DFT results

F10Hf2O2Rb4 (space group C2/m), element: O
functional: r2SCAN+rVV10, harmonic
RMS displacement of O along one axis at 298 K (r2SCAN): 0.148 angstrom